r2SCAN meta-GGA predicts that Al$_{5}$HfSiTi [Pmm2, #25] has a shear modulus of 103 GPa and a Young's modulus of 241 GPa.
r2SCAN+rVV10 predicts that KVMoO6 [Cm] has a shear modulus of 30 GPa and a Young's modulus of 78 GPa.
r2SCAN meta-GGA gives S$_{4}$Th$_{6}$Zn [Cmcm, #63] a shear modulus of 32 GPa and a Young's modulus of 87 GPa.
r2SCAN meta-GGA predicts that Bi$_{2}$CsRb [P2$_{1}$2$_{1}$2$_{1}$, #19] has a shear modulus of 5 GPa and a Young's modulus of 13 GPa.
DFT (PBEsol) gives Ag$_{3}$HfPd$_{2}$ [P4/mmm, #123] a shear modulus of 35 GPa and a Young's modulus of 96 GPa.
r2SCAN+rVV10 predicts that C$_{2}$Si$_{3}$ [R3m, #160] has a shear modulus of 95 GPa and a Young's modulus of 243 GPa.
r2SCAN meta-GGA predicts that Li$_{3}$Rh [P6$_{3}$/mmc, #194] has a shear modulus of 14 GPa and a Young's modulus of 37 GPa.
r2SCAN+rVV10 predicts that ScGa [Pm-3m] has a shear modulus of 37 GPa and a Young's modulus of 97 GPa.